Calculated properties

## 6R-CaSi₂, Sr_{Ca} center, on 1 of 8 sublattice sites
DFT-PBEsol results
unit-cell edge length a: 3.863 Å
length of lattice vector c: 30.07 Å
average of the 7 shortest interatomic distances from the doping site: 3.099 Å
change in average atomic volume: 1.380 %

## rhombohedral ordered Mg₀.₄Zn₀.₆Te (space group #160)
DFT-PBEsol results
unit-cell edge length a: 4.373 Å
length of lattice vector c: 54.31 Å

## rhombohedral ordered ZnS₀.₅Te₀.₅ (space group #160)
DFT-PBE results
unit-cell edge length a: 4.120 Å
length of lattice vector c: 20.19 Å

## half-Heusler TiNiSn, Zr_{Ti} center, on 1 of 8 sublattice sites
DFT-PBEsol results
unit-cell edge length a: 5.896 Å
average of the 4 shortest interatomic distances from the doping site: 2.587 Å
change in average atomic volume: 1.439 %

## monoclinic ordered Sn₃Si₆.₅Ge₁₀.₅Al (space group #8), two dopants in close proximity
DFT-r2SCAN results
unit-cell edge length a: 7.003 Å
b: 12.12 Å
length of lattice vector c: 23.32 Å
d_min(Al–Al): 3.849 Å

## monoclinic InAl₂N₃ (indium aluminum nitride) (space group #8), S_{N} center (site 2 of 6), on 1 of 18 sublattice sites
DFT-r2SCAN results
unit-cell edge length a: 12.17 Å
b: 3.253 Å
length of lattice vector c: 7.864 Å
average of the 4 shortest interatomic distances from the doping site: 2.296 Å
change in average atomic volume: 3.751 %

## trigonal ordered Sn₀.₅Ge₀.₂₅Si₀.₂₅ (space group #156), Ga_{Sn} center (site 3 of 4), on 1 of 16 sublattice sites
DFT-PBEsol results
unit-cell edge length a: 4.224 Å
length of lattice vector c: 14.09 Å
average of the 4 shortest interatomic distances from the doping site: 2.539 Å
change in average atomic volume: -1.602 %

## wurtzite AlN (space group #186)
DFT-r2SCAN results
unit-cell edge length a: 3.107 Å
length of lattice vector c: 4.979 Å
measured: a = 3.112, c = 4.982 Å (wurtzite)

## monoclinic RuIr₃O₈ (ruthenium iridium oxide) (space group #12)
DFT-r2SCAN results
unit-cell edge length a: 9.000 Å
b: 6.324 Å
length of lattice vector c: 4.501 Å
angle β between the conventional lattice vectors a and c: 90.05 deg

## monoclinic ordered AlAs₀.₇₅Sb₀.₂₅ (space group #8), +1.2% biaxial strain in the (101̄0) plane, indexed on the ordered cell
DFT-PBEsol results
unit-cell edge length a: 7.050 Å
b: 4.149 Å
length of lattice vector c: 13.78 Å

## In2AlAs2Sb (space group P3m1), Sn substituting for Sb, under -1.6% of biaxial strain in the (0001) plane (on the ordered crystal's own axes), 1 in 4
DFT-PBEsol results
unit-cell edge length a: 4.240 Å
length of lattice vector c: 10.77 Å
average of the 4 shortest interatomic distances from the doping site: 2.742 Å
change in average atomic volume: 0.683 %

## monoclinic Cd₂SeSO₈ (space group #6)
DFT-PBE results
unit-cell edge length a: 4.994 Å
b: 6.613 Å
length of lattice vector c: 5.014 Å